Simulation summary

Formula	Symmetry	System	Method	Remark	Result
calcium lanthanum cobalt phosphide (CaLaCo4P4)	P4/mmm	(101)-oriented surface, 10.6 Å film	r2SCAN	-	work function 4.6 eV
CaMg5Sn6 intermetallic	-	(010)-oriented slab, about 14 Å thick ({110} on the underlying tetragonal axes), with Li for the outermost Mg	HSE06	doubtful	density of states within about 0.2 eV of the Fermi level 0.265 states/eV per atom
MoNi2Al intermetallic	P4/mmm	(110)-oriented surface, 3.8 Å film	PBEsol+DMFT	-	largest lasting moment of a d shell in the paramagnet 0.175 μB; largest instantaneous moment of a d shell 1.823 μB; mass enhancement of the quasiparticles 1.270
Co5CuGa4 intermetallic	P4/mmm	(110)-oriented surface, 4.0 Å film	PBEsol	-	theoretical band gap 0.0 eV
Ru3Pt4NiAl4	Cm	Au substituting for Pt (next to 3 Al and 5 Ru), 1 in 12	r²SCAN+SOC	doubtful: it includes the strain energy of another functional's geometry	substitution energy 0.9 eV
haradaite (VSrSi2O7)	-	point defect S(O) (site 4 of 4), 1 in 28	vdW-DF2	doubtful: it includes the strain energy of another functional's geometry	substitution energy 4.0 eV
Pd5AuIn3 intermetallic	P6_3/mcm	-	r2SCAN	-	lattice constant a 7.914 Å; lattice constant c 5.642 Å
titanium vanadium silicide (Ti2VSi3)	Amm2	(010)-oriented surface, 3.7 Å film	PBEsol	-	work function 4.6 eV